Computed values

| crystal | space group | functional | remark | energy difference ΔE with respect to the I4mm arrangement having 57% dissimilar-atom pairs [meV per atom] |
|---|---|---|---|---|
| Hf4O4TeS3 | Pmm2 | r²SCAN+rVV10 | doubtful: it includes the strain energy of another functional's geometry | 36.53 |